Calculated properties

AlCdZr2Ni4In2 (space group Amm2, No. 38) / MACE-MPA-0 (machine-learned potential) (remark: doubtful: the cell and its end members may not have kept one structure) / energy of mixing from CdZrNi2In and AlZrNi2In in the Cmmm structure 4.894 meV/atom